Calculated properties

According to r²SCAN, the calcium–vacancy complex (Ca$_\text{Hf}$–Va$_\text{O}$) in baddeleyite-type hafnia (charge -2, on the O site with 3 Hf at 2.04 to 2.14 Å) (remark: the vacancy's electrons may be shared out unevenly) has a Bader charge on a single O atom at 2.9 Å from the defect centre of -1.32 e, an average net Bader charge of 2 oxygen atoms at a distance of 3.1 Å from the defect centre of -1.31 e, a Bader charge on a single O atom at 3.2 Å from the defect centre of -1.35 e, an average net Bader charge of 2 oxygen atoms at a distance of 3.3 Å from the defect centre of -1.36 e, a Bader charge on a single O atom at 3.5 Å from the defect centre of -1.38 e and a Bader charge on a single Hf atom at 3.8 Å from the defect centre of 2.64 e. According to r2SCAN on r2SCAN+rVV10 geometries, an O atom (in C5H5FeO3; bonded to 2 O) of the adsorbed product of the step O-Fe(C5H5)* + O3 → O-Fe(C5H5O3)* (earlier: FeCp2 binds at O-H and loses Cp as CpH) on α-cristobalite SiO$_{2}$(101) slab with single (Q3) silanols at a coverage of 4.9 nm⁻² (coverage 0.61 per nm²) (remark: the product may have lower forms; less sure, as electrons probably drifted into a level that the hole pulls down) has an atoms-in-molecules (AIM) charge on O with the core vacancy present and its charge counted of 0.04 e and a change in adsorbate Bader electron population from the ground state to the core-hole state (overestimates electron transfer) of 0.12. According to r²SCAN, the carbon–yttrium complex (C$_\text{Al}$–Y$_\text{Al}$) in α-aluminum oxide (charge -1) has a Bader charge on a single O atom at 2.9 Å from the defect centre of -1.64 e, a Bader charge on a single Al atom at 3.0 Å from the defect centre of 2.51 e, a Bader charge on a single O atom at 3.1 Å from the defect centre of -1.67 e, a Bader charge on a single O atom at 3.3 Å from the defect centre of -1.61 e, an average net Bader charge of 2 oxygen atoms at a distance of 3.4 Å from the defect centre of -1.65 e and a Bader charge on a single Al atom at 3.4 Å from the defect centre of 2.50 e. According to r2SCAN on r2SCAN+rVV10 geometries, a surface O atom (bonded to H and 3 Y; 0.2 Å above the adsorbate-free surface's top heavy atom) beside reacted HCOOH (split into CHO2 (on Y) and H (on O)) on uncovered (111) face of Y$_{2}$O$_{3}$ in its bixbyite form (coverage 0.52 per nm²) (remark: other products may be lower) has an atoms-in-molecules (AIM) charge on O in the ground state of -1.42 e and an atoms-in-molecules (AIM) charge on O with the core vacancy present and its charge counted of -0.90 e. At the r²SCAN level, P on Si's site next to Si on Hf's site in HfSiO4 (space group I41/amd) (charge +1) shows an average net Bader charge of 2 oxygen atoms at a distance of 1.6 Å from the defect centre of -1.48 e, a Bader charge on a single Si atom at 1.8 Å from the defect centre of 3.19 e, a Bader charge on a single O atom at 1.9 Å from the defect centre of -1.57 e, a Bader charge on a single O atom at 2.3 Å from the defect centre of -1.48 e, an average net Bader charge of 2 oxygen atoms at a distance of 2.4 Å from the defect centre of -1.58 e and a Bader charge on a single O atom at 3.0 Å from the defect centre of -1.47 e. At the r²SCAN level, the fluorine–yttrium complex (F$_\text{O}$–Y$_\text{Ge}$) in α-quartz germania (charge -2, atom: O with 1 Ge at 1.70 Å and 1 Y at 2.12 Å, 2.1 Å from the defect) shows a QTAIM atomic charge of O in the ground state of -1.29 e and a change in O Bader charge relative to the perfect crystal of -0.03 e. At the r²SCAN level, the carbon–scandium complex (C$_\text{O}$–Sc$_\text{Hf}$) in ordered Hf$_{0.5}$Zr$_{0.5}$O$_{2}$ (space group Pc) (polar orthorhombic phase, Hf and Zr in alternate (001) planes, charge +1, on the O site with 2 Hf at 2.04 to 2.13 Å and 1 Zr at 2.17 Å, atom: O with 1 C at 1.44 Å, 1 Sc at 2.14 Å and 2 Zr at 2.15 to 2.49 Å, 1.4 Å from the defect) (remark: the ground state's spin is unsure) shows a QTAIM atomic charge of O in the ground state of -1.23 e and a change in O Bader charge relative to the perfect crystal of 0.09 e. According to r²SCAN, the titanium–zinc complex (Ti$_\text{In}$–Zn$_\text{In}$) in c-indium(III) oxide (charge 0, on the In site with 6 O at 2.18 Å and the In site with 6 O at 2.13 to 2.23 Å) has a Bader charge on a single O atom at 3.0 Å from the defect centre of -1.28 e, an average net Bader charge of 2 oxygen atoms at a distance of 3.6 Å from the defect centre of -1.29 e, a Bader charge on a single O atom at 3.7 Å from the defect centre of -1.29 e, a Bader charge on a single In atom at 3.8 Å from the defect centre of 1.94 e, a Bader charge on a single O atom at 4.3 Å from the defect centre of -1.28 e and a Bader charge on a single In atom at 4.5 Å from the defect centre of 1.93 e.